Computed values

Li2Ba2LaN3 (P3m1) by rev-vdW-DF2 → volume 20.0 Å³/atom
YCoC2 (Amm2) by DFT (r2SCAN) → density 5.98 g/cm³, cohesive energy 6.40 eV/atom, states at Fermi level 0.351 per eV per atom
Sc₂Ta₂Os₂Pt (I4/mmm, No. 139) by DFT (r2SCAN) → volume 16.8 Å³/atom
FeHPO₄ (P2₁, No. 4) by r2SCAN+U → largest atomic moment 3.37 μB, magnetisation 0.00 T, lead of parallel spins over the best other order -8.9 meV per magnetic atom
La₂N (R3̄m, No. 166) by DFT (r2SCAN) → largest atomic moment 0.09 μB, magnetisation 0.11 T, size of the spin polarisation at Fermi level 28 %, lead of parallel spins over the best other order 39.4 meV per magnetic atom
SrCaSi (Pnma) by DFT (r2SCAN) → density 2.85 g/cm³, energy above competing phases -19 meV/atom, cohesive energy 3.40 eV/atom
KMgCuC₄ (P4₂22, No. 93) by hybrid DFT (HSE06) → calculated least direct gap 1.88 eV
(Se2S6)(I2) (Cm) by r2SCAN+rVV10 → energy of formation 0.05 eV/atom
Ca₄ZrO₆ (C2/m, No. 12) by r2SCAN+rVV10 → net moment 0.00 μB/atom
CsK4Br5 (I4/mmm) by r2SCAN+rVV10 → density 3.01 g/cm³, energy above competing phases 34 meV/atom, cohesive energy 3.15 eV/atom
Ta₄Rh₅Sb₅ (I4̄, No. 82) by DFT (r2SCAN) → energy of formation -0.57 eV/atom
Cs₂NaFe₃O₆ (P2₁, No. 4) by DFT (r2SCAN) → volume 16.9 Å³/atom
LiLaSi (I4₁md, No. 109) by DFT (r2SCAN) → shear modulus 22 GPa, Young's modulus 59 GPa
NaV₂O₃ (P1, No. 1) by r2SCAN+U → energy of formation -2.23 eV/atom
Ba₂AgBi (Fm3̄m, No. 225) by r2SCAN+rVV10 → shear modulus 18 GPa, Young's modulus 45 GPa
CrTiTaO6 (Cm) by DFT (r2SCAN) → calculated band gap 1.74 eV
Ba₃MnO₄ (Pmn2₁, No. 31) by r2SCAN+rVV10 → density 5.23 g/cm³, cohesive energy 5.21 eV/atom
PbHgF₆ (R3̄, No. 148) by hybrid DFT (HSE06) → calculated band gap 3.09 eV
GdZnCl₅ (P4/n, No. 85) by DFT (r2SCAN) → largest atomic moment 6.94 μB, magnetisation 0.00 T, lead of parallel spins over the best other order -1 meV per magnetic atom
TaSiCl8 (P-1) by r2SCAN+rVV10 → energy of formation -1.55 eV/atom
Cs₃IO₂(IO₃)₂ (Cm, No. 8) by r2SCAN+rVV10 → calculated band gap 1.88 eV
TlLaO₂ (R3̄m, No. 166) by r2SCAN+rVV10 → net moment 0.00 μB/atom
LiCrN₂ (I4̄2d, No. 122) by DFT (r2SCAN) → net moment 0.25 μB/atom
LuPaIr₂ (Pmmn, No. 59) by DFT (r2SCAN) → energy of formation -1.00 eV/atom
TaOsSb (F-43m) by DFT (r2SCAN) → volume 19.8 Å³/atom
Sr₂NiCrO₅ (Ima2, No. 46) by r2SCAN+U → calculated least direct gap 0.77 eV
Ce₄AuN₄Br₃ (P4mm, No. 99) by DFT (r2SCAN) → energy of formation -1.73 eV/atom
ScV₂H₇ (P4/nmm, No. 129) by DFT (r2SCAN) → net moment 0.00 μB/atom
Sc₂ZrCl₄ (P2₁/m, No. 11), anion: Cl by DFT (r2SCAN) → energy of hydrolysis to HCl -2.85 eV per H₂O
AgAl₃Te₅ (P2₁, No. 4) by hybrid DFT (HSE06) → calculated least direct gap 2.21 eV
LaAuO2 (R-3m) by r2SCAN with spin-orbit coupling → spin splitting at the valence edge in r2SCAN 0.000 meV, Rashba coefficient of the valence edge in r2SCAN 0.00 eV Å, spin splitting at the conduction edge in r2SCAN 0.000 meV, Rashba coefficient of the conduction edge in r2SCAN 0.00 eV Å, valley splitting of the valence edge in r2SCAN 0.000 meV
SrNiPd₄As₃ (Cmcm, No. 63) by DFT (r2SCAN) → volume 17.7 Å³/atom